DFT results

Crystal & Case & Functional & Remark & Result \\
\hline
gaseous LaCl2(OMe) & name: dichloro(methoxo)lanthanum & ωB97M-V//ωB97X-D3(BJ) & - & change in the cation's energy on relaxing from the neutral's geometry -0.79 eV; change in the anion's energy on relaxing from the neutral's geometry -0.07 eV \\
the aqueous cleavage of the Si-N bond of Si(NH2)2F-NHSiH3 (a cluster model of silicon nitride) by H3PO4 & 3 further explicit waters, etchant at 1 mol/L, associative path & ωB97M-V/SMD//B3LYP-D4 & this method missed its lab check; probably overstates the barrier, as another protonated group would leave first; ωB97M-V's Si-N barriers are far below those from measured etch rates & gas-phase electronic part of the Gibbs energy barrier at 25 °C 27.3 kJ/mol; continuum solvation part of the Gibbs energy barrier at 25 °C 15.4 kJ/mol; zero-point part of the Gibbs energy barrier at 25 °C -10.2 kJ/mol; thermal enthalpy part of the Gibbs energy barrier at 25 °C 2.7 kJ/mol; entropic (-TΔS) part of the Gibbs energy barrier at 25 °C -8.4 kJ/mol \\
wurtzite gallium mononitride & B diffusing interstitially, path: the lowest for long-range travel within one plane, charge +1 & HSE06 & a rival form or path lies close; not checked against measurements & lowest principal value of the saddle's elastic dipole less the ground state's orientation average (positive if it expands the crystal) -18.7 eV; middle principal value of the saddle's elastic dipole less the ground state's orientation average (positive if it expands the crystal) -6.6 eV; highest principal value of the saddle's elastic dipole less the ground state's orientation average (positive if it expands the crystal) 6.0 eV \\
amorphous oxide with a metal composition of In:Ga:Zn = 4:2:3 & O atom (neighbours Ga at 1.89 Å (which has 4 O), Ga at 2.11 Å (5 O), In at 2.16 Å (5 O), Zn at 2.17 Å (4 O); 1.68 Å from the defect) at an O vacancy (charge +2; the missing O was bonded to 1 In, 1 Ga and 1 Zn; nearest metals Zn at 2.0 Å, Ga at 2.5 Å, In at 2.5 Å, Zn at 3.2 Å and Ga at 3.6 Å), broadening of 1 eV, energy axis shifted so the ZnO peak matches experiment & r²SCAN with a full core hole & such values missed their lab check; a learned potential made the glass & onset of the O K-edge absorption (where the cross-section reaches 0.25 Mb) 532.65 eV; centroid of the O K-edge absorption (over 528 to 548 eV) 538.38 eV; peak energy of the O K-edge absorption (1st of 2 peaks) 534.2 eV; peak energy of the O K-edge absorption (2nd of 2 peaks) 537.6 eV \\
freestanding (001)-oriented monoclinic HfO$_2$ (P21/c) thin film with a thickness of 6 cation layers & H$_2$O uptake: 1 per 26 Å² per face & r²SCAN+rVV10 & not checked against measurements & spacing between cation layers 1 and 2 (counted from the surface, mean of both faces) 2.609 Å; spacing between cation layers 2 and 3 (counted from the surface, mean of both faces) 2.601 Å; spacing between cation layers 3 and 4 (counted from the surface, mean of both faces) 2.603 Å \\
Ga-doped Si (Fd-3m, 3.12 at.% substitutional Ga, 1.5×10²¹ cm⁻³) & periodic dopants in the neutral charge state, lattice vectors of the r2SCAN-relaxed undoped host, spin-orbit effects omitted & r2SCAN & not checked against measurements & dopant scattering potential for holes (rms matrix element times cell volume, between states 0.82 Å⁻¹ apart and 0.32 eV from the band edge) 97 eV Å³ \\
gas-phase dissociation Nb(NtBu)(NEt2)3⁺ → Nb(NEt2)3⁺ (rearranged) + NtBu & - & ωB97M-V//ωB97X-D3(BJ) & not checked against measurements & dissociation energy at 0 K 3.74 eV \\
bare TiN(100) slab & reaction Ru(EtCp)(dmpd) → Ru(dmpd)* + EtCp* (Ru(EtCp)(dmpd) = (2,4-dimethylpentadienyl)(ethylcyclopentadienyl)ruthenium) at a full inhibitor layer of pyridine (bound by pyridine → C5H4N* + ½ H2; 4.5 per nm²), less one molecule per cell,, supercell area of 1.78 nm² & r²SCAN+rVV10 & not checked against measurements; from a constrained structure, not a true saddle; its electronic state is in doubt & activation barrier (from the adsorbed state) 6.31 eV \\